When Ba3PbN in P63/mmc is calculated with r²SCAN, the D_calc is 5.96 g cm⁻³, the signed distance to the hull of all other phases (positive above) is -3 meV atom⁻¹, the cohesive energy Ec is 3.48 eV per atom and the total density of states (TDOS) at EF is 0.56 per eV per atom.